First-principles data

[r2SCAN meta-GGA] CsAuC2(110) in P4/mmm, 13.4 Å thick film: specific surface energy = 0.14 J/m²
[r2SCAN+D3(BJ)-ATM] ThCd2 in P6/mmm, (11-20) surface, 7.5 Å film: specific surface energy = 1.19 J/m²
[HSE06 hybrid DFT] Zn2Ga3AlIn2 in C2/m (remark: doubtful: it includes the strain energy of another functional's geometry): Zn2Ga3Al3–Zn2Ga3In3 mixing energy (Immm endmembers as reference) = 29.82 meV atom⁻¹
[HSE06 hybrid DFT] Li2CaBr4 in C2/m, (110) surface, 16.2 Å film: average nearest-neighbor distance = 2.538 Å, film thickness measured between the outermost atomic centers = 15.73 Å, shortest nearest-neighbor distance = 2.384 Å
[DFT (PBEsol)] V3Cr4 in R3m, (11-20) surface, 6.1 Å film: specific surface energy = 3.39 J/m²
[HISS] CdZn2O3(010) in Cc, 15.1 Å thick film: electron affinity = 4.14 eV
[OFR2] CoGa2Al6(10-10) in P-62m, 11.8 Å thick film (remark: doubtful: it includes the strain energy of another functional's geometry): specific surface energy = 0.99 J/m²
[HSE06 hybrid DFT] IrWO5 in Amm2, neutral vacancy on the oxygen sublattice (next to 1 Ir and 1 W), 28 atoms per supercell: electronic DOS in a window of about ±0.4 eV centered on the Fermi energy = 0.190 states/eV per atom
[HISS] Cs3Rb2I5(100) in C2/m, 22.9 Å thick film: ionization potential (IP) = 5.80 eV
[MGGAC] Cu2SnCl6 in R-3: average electron effective mass = 0.65 m_0
[r2SCAN+rVV10] CrPO5, silicon substituting for phosphorus in a sheet, on 1 of 4 sublattice sites: total spin magnetic moment of the cell = 3 μB, largest local spin magnetic moment μ_spin = 0.706 μB
[DFT (PBEsol)] CaSiN2 in I-42d, (110) surface, 5.5 Å film: electron affinity = 1.94 eV
[r2SCAN meta-GGA] MgPbGeSnSe4 in Imma: cell volume per atom = 25.2 Å³/atom
[PET-MAD-S 1.6 (machine-learned potential)] Pb5SnS2Te4 in Pm, Bi substituting for Pb (site 3 of 5), 1 in 10: ΔE_sub = 1.01 eV
[DFT (PBEsol)] Sc3TaCo4 in P4/mmm: near-EF spin polarization = 10.68 %, largest local spin magnetic moment μ_spin = 0.558 μB
[DFT (PBEsol)] BaPdSi in P213: electronic DOS in a window of about ±0.4 eV centered on the Fermi energy = 0.344 states/eV per atom
[r2SCAN meta-GGA] GaAl3N4 in P2_1, silicon substituting for gallium, on 1 of 4 sublattice sites: ΔE_sub = 1.56 eV
[HSE06 hybrid DFT] molybdenum dioxide(311) in Fm-3m, 8.9 Å thick film: average nearest-neighbor distance = 1.987 Å, film thickness measured between the outermost atomic centers = 8.006 Å, shortest nearest-neighbor distance = 1.821 Å
[r2SCAN+SOC] AgPdAl3 in P3m1 (remark: doubtful: it includes the strain energy of another functional's geometry): Ag2Al3–Pd2Al3 mixing energy (P-3m1 endmembers as reference) = -38.40 meV atom⁻¹
[DFT (PBEsol)] stishovite (SiO2) in P42/mnm, V substituting for Si, 1 in 16: total spin magnetic moment of the cell = 1 μB, largest local spin magnetic moment μ_spin = 0.830 μB
[HSE12+SOC] MgBe2Hg9S6Te6 in Cm: cell volume per atom = 27.6 Å³/atom
[HLE17] SrYBS4 in P2_1/m: calculated largest Eg near the Fermi energy = 2.385 eV, calculated E_gap (HOMO-LUMO) = 2.385 eV
[r2SCAN meta-GGA] ZrTiPd(110) in I4mm, 11.2 Å thick film: electronic DOS in a window of about ±0.2 eV centered on the Fermi energy = 0.905 states/eV per atom
[SevenNet-0 (machine-learned potential)] Sc8C2O in C2/m: heat of formation = -0.91 eV atom⁻¹